amorphous HfO2 with 6.7 OH per nm², reaction [C5H7O2]* + MoCl5 → Cl* + [C5H7O2]MoCl4* at a full inhibitor layer of acetylacetone (enol) (bound by Hacac + OH* → C5H7O2* + H2O; 3.3 per nm²), 1.19 nm² cell by optB88-vdW//r2SCAN+rVV10 (remark: not checked against measurements; one patch of a glass that a learned potential made) → transition-state energy relative to the separated reactants 0.35 eV, reaction energy with the products still adsorbed, referenced to the separated reactants -0.12 eV